Computed values

Formula & Symmetry & Case & Method & Result & experimental value \\
\hline
CaBaTi2O6 & Pmm2 & - & PBE & volume per atom 13.1 Å^3/atom & - \\
GaN & - & - & mBJ & calculated band gap 3.13 eV & band gap 3.5 eV (bulk) \\
BaCaV2O7 & Immm & - & PBE+U & magnetization M 0.00 Bohr magnetons per atom & - \\
In2GaPAs2 & Cm & - & r²SCAN+D4 & volume per atom 25.3 Å^3/atom & - \\
TiSnS4 & Cmmm & - & PBE & mean density of states in a window of roughly ±0.2 eV centred on EF 0.174 states/eV per atom & - \\
CaAu2O4 & I41/a & - & MACE-MPA-0 (machine-learned potential) & ΔHf -1.19 eV per atom & - \\
MgCl2 & - & free-standing 2D crystal & HSE06 & calculated Eg (direct) 7.303 eV & - \\
Ti2PtPdSi2 & Pmn21 & +2% (100) biaxial strain & r2SCAN & volume per atom 15.0 Å^3/atom & - \\